First-principles data

At the r2SCAN level, Ga<sub>2</sub>TaO<sub>3</sub> (P1, No. 1) shows a calculated E<sub>gap</sub> of 0.0 eV.

According to r2SCAN, SrV<sub>3</sub>Si<sub>2</sub> (C2/m, No. 12) has a maximum magnetic moment on an individual atom of 0.77 μ_B, a magnetic polarization J of 0.00 T and an absolute spin polarisation at the Fermi level of 0.00 %.